We ran r2SCAN+U on K3FeAs2O6 (P-3m1) and found that its Curie–Weiss temperature is -16 K.

When MnCdSe₂ (P3m1, #156) is calculated with r2SCAN, the Curie–Weiss temperature is -353 K.

When CrSrRbF₆ (Imma, #74) is calculated with r2SCAN+U, the Curie–Weiss temperature is 4.5 K.

When NH₄WCl₆ (C2/c, #15) is calculated with r2SCAN+U+rVV10, the Curie–Weiss temperature is -0.78 K.

When AgCo₃H₂P₃O₁₂ (C2/c, #15) is calculated with r2SCAN+U, the Curie–Weiss temperature is 2.6 K.

We ran r2SCAN+U+rVV10 on CuFeBr3Cl (P1) and found that its Curie–Weiss temperature is -30 K.

We ran r2SCAN on Cs2VI6 (R-3m) and found that its Curie–Weiss temperature is 58 K.

When Li₆NiCoC₂O₁₄P₂ (Pm, #6) is calculated with r2SCAN+U, the Curie–Weiss temperature is -15 K.

When MnSr₂F₆ (P4₂/mnm, #136) is calculated with r2SCAN+U, the Curie–Weiss temperature is 0.13 K.

When Mn3Ru (Cmcm) is calculated with r2SCAN, the Curie–Weiss temperature is -2030 K.

When OsScCa₂O₆ (P2₁/c, #14) is calculated with r2SCAN, the Curie–Weiss temperature is -272 K.

When CaLaCrVO6 (Pc) is calculated with r2SCAN+U, the Curie–Weiss temperature is -102 K.

When MnNaKI₄ (P2₁/m, #11) is calculated with r2SCAN+U+rVV10, the Curie–Weiss temperature is -5.4 K.

We ran r2SCAN+U+rVV10 on CuBr₂·4H₂O (P2₁/c, #14) and found that its Curie–Weiss temperature is -13 K.

When VCr₂Se₄ (C2/m, #12) is calculated with r2SCAN, the Curie–Weiss temperature is 122 K.

When FePbIO₆ (P312, #149) is calculated with r2SCAN, the Curie–Weiss temperature is -51 K.